DFT results

HSE06 hybrid DFT predicts that BaYCuTe3 in Cmcm has a theoretical band gap of 1.16 eV. phonons at Γ and the response to a field (r2SCAN+rVV10) gives BiSb3Te6 in Pm a static permittivity, as AMSET was given it of 118.9 and a polar phonon's effective energy of 17 meV.